DFT results

r2SCAN+rVV10 gives trigonal Al7Sn2GeSiSb7 (P3m1, no. 156) an energy above the convex hull of competing phases of 37 meV/atom and a cohesive energy per atom of 3.57 eV per atom.
DFT (r2SCAN) gives trigonal BiGeAsO6 (P312, no. 149) an energy above the convex hull of competing phases of 14 meV/atom.
r2SCAN+rVV10 predicts that monoclinic As2Te2Se (P21/c, no. 14) has an energy above the convex hull of competing phases of 30 meV/atom.
r2SCAN+rVV10 gives orthorhombic ZnAlAsSe (Pmm2, no. 25) an energy above the convex hull of competing phases of 40 meV/atom.
r2SCAN+rVV10 gives Rb7Na3Er4(IO3)F21 (R3) an energy above the convex hull of competing phases of 37 meV/atom.
r2SCAN+rVV10 predicts that rhombohedral HgHf3Te6 (R3m, no. 160) (remark: with spin-orbit coupling) has an energy above the convex hull of competing phases of 31 meV/atom.
DFT (r2SCAN) gives triclinic Hg3V2O6 (P-1, no. 2) an energy above the convex hull of competing phases of 3 meV/atom.
hybrid DFT (HSE06) gives HgCd2ZnSb4 (Pc) an energy above the convex hull of competing phases of 26 meV/atom.
DFT (r2SCAN) predicts that monoclinic K2Ba2Bi2WTeO12 (P2/m, no. 10) (remark: with spin-orbit coupling) has an energy above the convex hull of competing phases of 35 meV/atom.
DFT (r2SCAN) gives rhombohedral TmSiO (R-3m, no. 166) an energy above the convex hull of competing phases of -2 meV/atom.
DFT (r2SCAN) predicts that triclinic PbBi6O12 (P-1, no. 2) (remark: with spin-orbit coupling) has an energy above the convex hull of competing phases of 44 meV/atom.
hybrid DFT (HSE06) predicts that tetragonal BeB2CN4 (I-42m, no. 121) has an energy above the convex hull of competing phases of 72 meV/atom.
r2SCAN+rVV10 gives SrPbNdCoTi2O9 (P3c1) an energy above the convex hull of competing phases of 27 meV/atom.
DFT (r2SCAN) predicts that orthorhombic PbP2N4 (Ama2, no. 40) has an energy above the convex hull of competing phases of -105 meV/atom.
hybrid DFT (HSE06) predicts that hexagonal Y2CS (P63/mmc, no. 194) has an energy above the convex hull of competing phases of 26 meV/atom.
DFT (r2SCAN) gives orthorhombic NaAl4W3Re4O27 (Pmc21, no. 26) an energy above the convex hull of competing phases of 44 meV/atom, a cohesive energy per atom of 6.06 eV per atom and a density of states at the Fermi level of 0.09 per eV per atom.
hybrid DFT (HSE06) predicts that tetragonal hafnium oxysulfide (HfOS) (P4/nmm, no. 129) (remark: with spin-orbit coupling) has an energy above the convex hull of competing phases of 51 meV/atom.
DFT (r2SCAN) predicts that monoclinic CuB3SeS3 (C2/m, no. 12) has an energy above the convex hull of competing phases of 59 meV/atom.
DFT (r2SCAN) gives monoclinic LiBaIrF6 (P21/c, no. 14) (remark: with spin-orbit coupling) an energy above the convex hull of competing phases of 53 meV/atom.
DFT (r2SCAN) predicts that tetragonal Mn4Al3Si5 (P4mm, no. 99) has an energy above the convex hull of competing phases of 31 meV/atom, a cohesive energy per atom of 4.19 eV per atom and a density of states at the Fermi level of 0.15 per eV per atom.
DFT (r2SCAN) gives orthorhombic magnesium silicon arsenide (MgSiAs2) (Pna21, no. 33) an energy above the convex hull of competing phases of -18 meV/atom.
DFT (r2SCAN) gives tetragonal TaCoNiB2 (I-4m2, no. 119) an energy above the convex hull of competing phases of 12 meV/atom and a density of states at the Fermi level of 0.38 per eV per atom.
DFT (r2SCAN) predicts that tetragonal Li2HgSiO4 (I-42m, no. 121) has an energy above the convex hull of competing phases of 22 meV/atom.
r2SCAN+U gives rhombohedral Mg2Zn3Ti5O15 (R-3, no. 148) an energy above the convex hull of competing phases of 6 meV/atom.
r2SCAN+rVV10 gives triclinic Hg4As3P5 (P1, no. 1) an energy above the convex hull of competing phases of 9 meV/atom and a cohesive energy per atom of 2.48 eV per atom.
r2SCAN+rVV10 predicts that MgIn2SiP4 (I-42m) has an energy above the convex hull of competing phases of 6 meV/atom.
r2SCAN+rVV10 gives triclinic CsLiBe2I3Br3 (P1, no. 1) an energy above the convex hull of competing phases of 12 meV/atom.
hybrid DFT (HSE06) predicts that rhombohedral Sr3PtAs2 (R-3c, no. 167) has an energy above the convex hull of competing phases of -52 meV/atom.
DFT (r2SCAN) gives tetragonal lead hafnate (PbHfO3) (I4/m, no. 87) (remark: with spin-orbit coupling) an energy above the convex hull of competing phases of 99 meV/atom.
DFT (r2SCAN) gives CdIn7Ga2ON9 (P1) an energy above the convex hull of competing phases of 62 meV/atom.
r2SCAN+rVV10 gives PdSb4O6 (Fd-3m) (remark: with spin-orbit coupling) an energy above the convex hull of competing phases of 51 meV/atom.
hybrid DFT (HSE06) gives LiMg2Be8AlN8 (C2/m) an energy above the convex hull of competing phases of 25 meV/atom.